Calculated properties

RPBE run on body-centred cubic Mo(110) contact with a 11-atomic-layer rocksalt-structure TiN(111) interlayer, N-terminated, stacking listed from the bottom, 10:9:10 coincidence supercell, up to 0.9% strain, close-packed rows aligned (remark: the same calculation in r2SCAN missed its lab check; an idealized interface) finished: W_adh (TiN/upper Mo) = 3.84 J m⁻²
ωB97X-D3(BJ) run on gas-phase reaction HfCl4 + SiH(OSiH3)3 → Hf(Si(OSiH3)3)Cl3 + HCl, second reactant: a molecular model of a hydride; surface modeled: silica finished: r(Hf–Cl) of the reacting bond in the first reactant = 2.31 Å, Mayer bond order of the reacting Hf-Cl bond in the first reactant = 1.17, Hirshfeld stockholder charge of the first reactant's hafnium atom = 0.66 e, bond distance d(H–Si) (reactant 2, reacting bond) = 1.47 Å, H–Si Mayer bond order in the second reactant (reacting bond) = 0.97
r2SCAN run on non-crystalline In–Ga–Zn oxide with [In]:[Ga]:[Zn] = 5:1:6, O atom (bonded to 1 Ga and 2 Zn; 1.99 Å from the defect) at interstitial H (charge +1; as a hydroxyl; nearest metals Zn at 2.6 Å, Ga at 2.7 Å, Zn at 2.8 Å, Zn at 2.8 Å and In at 2.9 Å) (remark: not checked against measurements; a learned potential made the glass; without the cell's charged background, about 0.2 eV higher per unit of positive charge; with the core hole its sign may differ) finished: initial-state O 1s core-level binding energy shift relative to the O average in the defect-free film = -0.04 eV, O 1s BE shift (initial state only, same atom, defective minus pristine) = 0.46 eV
PBE0-D3(BJ)//ωB97X-D3(BJ) run on SnF4⁻ formation from gaseous SnF4(NH3) by electron-induced dipolar dissociation with loss of NH3⁺ (remark: not checked against measurements) finished: minimum energy thermochemically required for the reaction at 0 K = 8.71 eV
r2SCAN+rVV10//rev-vdW-DF2 run on adsorbed BH2 on Ir(111) with preadsorbed F at 7.8 atoms/nm², A = 1.03 nm² (remark: the same calculation in rev-vdW-DF2 missed its lab check on clean surfaces) finished: formation energy (reference species: BH3(g), H2(g)) = -2.59 eV, adsorption energy relative to that on the clean surface (positive = destabilized) = 0.03 eV
harmonic transition-state theory on RPBE//rev-vdW-DF2 run on COH(a) → OH(a) + C(a), NbSi2(10-12), Si termination finished: log10(k1/s⁻¹), forward step, T = 200 °C = 5.6, log10(k1/s⁻¹), forward step, T = 300 °C = 6.8, log10(k1/s⁻¹), forward step, T = 400 °C = 7.7, common logarithm of the rate constant of the back reaction in s⁻¹ per site, at 300 °C and unit coverages = -2.9
r2SCAN with semicore states run on non-crystalline In–Ga–Zn oxide with [In]:[Ga]:[Zn] = 3:1:1, O atom (bonded to 2 In and 1 Ga at 1.90 to 2.32 Å), sample 4, generated by quenching, no defect introduced (remark: such values missed their lab check; a learned potential made the glass) finished: C_Q (e²qQ/h) of ¹⁷O = -3.67 MHz
rev-vdW-DF2 run on single Cl atom adsorbed on Si-terminated C54 TiSi2(111) at a precoverage of 13.2 Si nm⁻², A = 1.36 nm² (remark: this method missed its lab check on clean surfaces; the surface itself rearranges; an adsorbed state may be short-lived; the search may have missed a lower arrangement of the layer) finished: adsorption energy (negative values indicate binding) = -3.38 eV, adsorption energy relative to that on the clean surface (positive = destabilized) = -0.09 eV